DFT results

When a freestanding sheet of W2MoS3Se3 (under an in-plane biaxial strain of +3%) is calculated with PBEsol, the harmonic average of the effective mass of holes over crystal directions is 1.424 mₑ. We ran PBEsol on ordered Ge0.625Si0.375 [R3m, rhombohedral] (+1.5% [0001] uniaxial strain) and found that its harmonic average of the effective mass of holes over crystal directions is 0.106 mₑ.